formula	symmetry	functional	result
BaGeIrO6	P312, #149	HSE06	electronic permittivity 4.72; refractive index 2.17; birefringence 0.424; reflectance below the gap 0.137; electronic polarisability 17.4 Å³ per formula unit
BiScWO6	P-31c, #163	HSE06	electronic permittivity 5.36; refractive index 2.31; birefringence 0.041; reflectance below the gap 0.157; electronic polarisability 16.9 Å³ per formula unit
Ba3CaF8	I4/mmm	HSE06	electronic permittivity 2.20; refractive index 1.48; birefringence 0.001; reflectance below the gap 0.038; electronic polarisability 14.8 Å³ per formula unit
Ba6Mn5O15	R32, #155	r2SCAN+U and HSE06	electronic permittivity 4.44; ionic permittivity 12.3; refractive index 2.11; birefringence 0.278; reflectance below the gap 0.127; electronic polarisability 48.0 Å³ per formula unit
Ba2VOF6	Cc, #9	r2SCAN+U and HSE06	electronic permittivity 2.60; ionic permittivity 7.54; refractive index 1.61; birefringence 0.117; reflectance below the gap 0.055; electronic polarisability 12.7 Å³ per formula unit
Ge2TeS2	Cc, #9	r2SCAN and r2SCAN+rVV10	electronic permittivity 6.39; ionic permittivity 2.99; refractive index 2.53; birefringence 0.569; reflectance below the gap 0.188; electronic polarisability 25.0 Å³ per formula unit
Sr4V4O11	Pm, #6	HSE06	electronic permittivity 5.72; refractive index 2.39; birefringence 0.168; reflectance below the gap 0.168; electronic polarisability 34.5 Å³ per formula unit
BiMg2GaO6	R3, #146	HSE06	electronic permittivity 4.25; refractive index 2.06; birefringence 0.004; reflectance below the gap 0.120; electronic polarisability 13.6 Å³ per formula unit